Calculations on the reaction O-[C3H9Si]* + Mo(MeCp)(CO)2(NO) → O-Mo(CO)2(NO)* + [C3H9Si]MeCp (Mo(MeCp)(CO)2(NO) = dicarbonyl(methylcyclopentadienyl)(nitrosyl)molybdenum) at a full inhibitor layer of (dimethylamino)trimethylsilane (bound by SiMe3(NMe2) + H* → SiC3H9* + C2H7N; 2.7 per nm²) on amorphous Al2O3 with 7.2 OH/nm² (1.11 nm² cell) with r2SCAN+rVV10 (remark: not checked against measurements; one patch of a glass that a learned potential made; the slab has a lower form) yield a transition-state energy (relative to the separated reactants) of 2.48 eV, an activation barrier (from the adsorbed state) of 3.24 eV, a reaction energy (from the separated reactants to the adsorbed products) of 1.45 eV and a reaction energy (from the separated reactants to the separated products) of 2.39 eV.
Calculations on the reaction [C6H5N]H* + Hf(OtBu)4 → [C6H5N]Hf(OtBu)3* + tBuOH (Hf(OtBu)4 = tetrakis(tert-butoxo)hafnium) at a full inhibitor layer of aniline (bound by aniline + OH* → C6H6N* + H2O; 4.2 per nm²) on amorphous HfO2 with 6.7 OH/nm² (1.19 nm² cell) with HSE06-D3(BJ)//r2SCAN+rVV10 (remark: not checked against measurements; from a constrained structure, not a true saddle; one patch of a glass that a learned potential made; the products lie above the transition state) yield a transition-state energy (relative to the separated reactants) of 2.06 eV.